* Fe₃RhN (iron rhodium nitride) (Pm3̄m, cubic), -1.6% biaxial strain parallel to (111): LDA computed band gap 0.00 eV
* BaSeS (Cc, monoclinic): HSE06@PBE computed band gap 1.90 eV